HSE06 on r²SCAN geometries gives an O atom (bonded to 3 In and 1 Ga; 3.83 Å from the defect) at an O vacancy with one H 2.9 Å away (charge -1; as H on metal; the missing O was bonded to 2 In, 1 Ga and 1 Zn; the metals nearest to the vacant site are Ga at 1.6 Å, In at 1.9 Å, Zn at 2.3 Å, In at 2.3 Å and Zn at 3.0 Å) in amorphous 2:1:1 indium-gallium-zinc oxide (remark: such values missed their lab check; a learned potential made the glass; it may ionize in a larger cell; metals trap two of the electrons, and in HSE06 such forms are almost never as stable as charge +1) a ¹⁷O quadrupolar coupling constant C_Q of 3.10 MHz.